Task: estimate the HSE06-D3(BJ)//r2SCAN+rVV10 result for the etch step (*O)SiF3 + COF2(g) → *OCOF + SiF4(g) (COF2 breaking the last Si-O back bond; once the site has reacted with 2 HF) on F-terminated α-cristobalite SiO₂(101) (4.9 F nm⁻²) (1.63 nm² cell) (remark: not checked against measurements; a better way to the gas may need less).
Answer: desorption energy of the gas-phase product 0.26 eV